According to GGA-PBEsol, a Si_Al center (site 1 of 2) in aluminum titanate (Al₂TiO₅) (Cmc2₁) (1/12 substitution) has a net spin moment of the cell of 1 μB and a largest spin moment on one atom of 0.293 μB.

At the r²SCAN level, a Laᵢ⁰ center in LaInF₆ (Fm3̄m) (calculated in a cell of 32 atoms) shows a net spin moment of the cell of 2.926 μB and a largest spin moment on one atom of 0.168 μB.

At the r²SCAN level, V substituting for Ge in chalcopyrite CdGeAs2 (I-42d) (1 in 8) shows a net spin moment of the cell of 1 μB and a largest spin moment on one atom of 1.296 μB.

At the GGA-PBEsol level, a P_S center in sodium hydrosulfide (NaHS) (R3m) (1/12 substitution) shows a net spin moment of the cell of 1 μB and a largest spin moment on one atom of 0.110 μB.

According to TM, a Pb_In center in NaAg₂InCl₆ (R3) (1/4 substitution) (remark: doubtful) has a net spin moment of the cell of 0.495 μB and a largest spin moment on one atom of 0.051 μB.

At the PBEsol+D3 level, an As_Te center in ordered InTe₀.₅Se₀.₅ (P6̄m2) (25% As substitution) (remark: doubtful) shows a net spin moment of the cell of 0.100 μB and a largest spin moment on one atom of 0.077 μB.

At the r²SCAN level, a neutral vanadium self-interstitial in Ca₂VN₃ (Cmc2₁) (calculated in a cell of 36 atoms) shows a net spin moment of the cell of 1 μB and a largest spin moment on one atom of 0.424 μB.

At the GGA-PBEsol level, a V_Rb⁰ center in Rb₂SiH₅F (I4mm) (calculated in a cell of 36 atoms) (remark: doubtful: the moment doesn't fit the electron count, so bands are partly filled on this k-mesh) shows a net spin moment of the cell of 0.781 μB and a largest spin moment on one atom of 0.024 μB.

According to HSEsol, a Sn_Bi center in NiPtBi₂O₈ (P2/m) (1/4 substitution) has a net spin moment of the cell of 2.986 μB and a largest spin moment on one atom of 1.451 μB.

According to vdW-DF-cx, F substituting for O (site 4 of 6) in ZrW2O8 (Pmn21) (1 in 32) has a net spin moment of the cell of 1 μB and a largest spin moment on one atom of 0.497 μB.

According to r²SCAN, a V_Pb⁰ center (site 1 of 2) in LiAlPb₂O₆ (R3) (calculated in a cell of 40 atoms) has a net spin moment of the cell of 4 μB and a largest spin moment on one atom of 0.639 μB.

At the r²SCAN+D3(BJ) level, a C_N center (next to 3 Al and 1 Sc) in ScGaAlN₃ (P6₃mc) (1/18 substitution) shows a net spin moment of the cell of 1 μB and a largest spin moment on one atom of 0.521 μB.